Computed values

optB86b-vdW gives the (001) surface of V2WSi6 (C222) (12.7 Å film) a magnetic moment of 0.12 Bohr magnetons per atom.
HSE12s predicts that the (100) surface of VSiSb (P4/nmm) (5.3 Å film) has a magnetic moment of 0.48 Bohr magnetons per atom.
GGA-PBEsol predicts that RbGdTe4 (P4/nbm) has a magnetic moment of 1.16 Bohr magnetons per atom.
DFT-LDA predicts that CoCuNiTi (P4mm) has a magnetic moment of 0.00 Bohr magnetons per atom.